First-principles data

Pb₂TiO₃ [I4mm, #107] by r2SCAN+U+rVV10 → V/N 16.0 Å3/atom
Y₄InN₅ [P4/mmm, #123] by r2SCAN → V/N 16.9 Å3/atom
YFeAlSi2 [P3m1] by r2SCAN → formation energy from the elements -0.32 eV per atom
La₂NiMnO₆ [P2₁/m, #11] by r2SCAN+U → formation energy from the elements -2.81 eV per atom